β-lithium orthotantalate by LDA (remark: doubtful: it includes the strain energy of another functional's geometry) → formation energy -2.91 eV per atom
FeCo5Al6 (Cmmm) by LDA (remark: doubtful: it includes the strain energy of another functional's geometry) → formation energy -0.66 eV per atom
intermetallic Sc5CoAg4 (P4/mmm) by r2SCAN → formation energy -0.30 eV per atom
intermetallic Li4Cd4TiAg (P4/m) by r2SCAN → formation energy -0.04 eV per atom
intermetallic LaRh4Hg (F-43m) by r2SCAN → formation energy -0.31 eV per atom
lanthanum platinum bismuthide (P63mc) by HSE06 (remark: doubtful: it includes the strain energy of another functional's geometry) → formation energy -1.17 eV per atom
SSe7Sn3Ta (Pm) by r2SCAN (remark: doubtful: it includes the strain energy of another functional's geometry) → formation energy -0.54 eV per atom
NbSe5TeTi2 (Cm) by SevenNet-0 (machine-learned potential) (remark: doubtful: it includes the strain energy of another functional's geometry) → formation energy -0.98 eV per atom
hafnium phosphide Hf3P (Cmcm) by r2SCAN → formation energy -0.85 eV per atom
intermetallic Hf5ZrRu6 (Cmmm) by GAM (remark: doubtful: it includes the strain energy of another functional's geometry) → formation energy -0.73 eV per atom
O10Os3P2Ru (C2/m) by MACE-MPA-0 (machine-learned potential) → formation energy -1.12 eV per atom
Cu2NPZr6 (C2/m) by TM (remark: doubtful: it includes the strain energy of another functional's geometry) → formation energy -0.75 eV per atom
cesium rubidium palladium hydride CsRbPdH4 (P-4n2) by BLYP → formation energy -0.45 eV per atom
Sc3Pd2Al3Si (P-62m) by PET-MAD-S 1.6 (machine-learned potential) → formation energy -0.76 eV per atom
CaCdMg2Se2Te2 (I4/mmm) by HSE06 → formation energy -1.15 eV per atom
zirconium molybdenum nitride Zr3MoN6 (Cmc21) by HSE06 → formation energy -1.29 eV per atom
intermetallic CaMgCu (P-62m) by r2SCAN → formation energy -0.09 eV per atom
scandium aluminum selenide ScAlSe3 (Cmc21) by PET-MAD-S 1.6+D3(BJ) (machine-learned potential) → formation energy -1.41 eV per atom
ReS9TeW4 (Cm) by MACE-MPA-0 (machine-learned potential) (remark: doubtful: it includes the strain energy of another functional's geometry) → formation energy -0.65 eV per atom
intermetallic La2PtGa (P21/m) by r²SCAN+SOC (remark: doubtful: it includes the strain energy of another functional's geometry) → formation energy -0.92 eV per atom
La3Pt4Ga4 (Immm) by PET-MAD-S 1.6 (machine-learned potential) → formation energy -1.07 eV per atom
strontium indium gold nitride Sr4In3AuN4 (I4mm) by rMS-RPBEl (remark: doubtful: it includes the strain energy of another functional's geometry) → formation energy -0.29 eV per atom
intermetallic MgPd2 (Pnma) by rev-vdW-DF2 (remark: doubtful: it includes the strain energy of another functional's geometry) → formation energy -0.59 eV per atom
HfZr2PtAu2Al3 (Amm2) by PBEsol → formation energy -0.83 eV per atom